Formula; System; Theory; Remark; Areal density of contacts from the film's Hf to the electrode's W [per nm²]; Shortest length of contacts from the film's Hf to the electrode's W [Å]; Mean length of contacts from the film's Hf to the electrode's W [Å]
shorted FeCAP made of (001)-oriented Pca21 Hf0.5Zr0.5O2 and W(110) electrodes; 8 cation planes thick, ordered alloy, bcc W strained to fit the film, abrupt single-domain model, polarization counted from cubic fluorite, with 1/2 O removed and 1/2 F added for each outermost cation at its top interface, polarized toward the top interface, at the interface that the polarization points away from; r²SCAN+rVV10; not checked against measurements; 15.1; 2.95; 3.52